Computed values

* Ta2AlCo5 (C222), -1.2% uniaxial strain along [100]: MACE-MPA-0 (machine-learned potential) (remark: without LO-TO splitting) maximum zone-center phonon frequency (no LO-TO splitting) 324 1/cm
* CaSe2 (calcium selenide) (I4/mcm): DFT (PBEsol) (remark: without LO-TO splitting) maximum zone-center phonon frequency (no LO-TO splitting) 261 1/cm
* PtPbBiO6 (platinum lead bismuth oxide) (P312): BLYP (remark: without LO-TO splitting) maximum zone-center phonon frequency (no LO-TO splitting) 526 1/cm
* CaZnP (calcium zinc phosphide) (C2/m): PET-OMat-S (machine-learned potential) (remark: without LO-TO splitting) maximum zone-center phonon frequency (no LO-TO splitting) 263 1/cm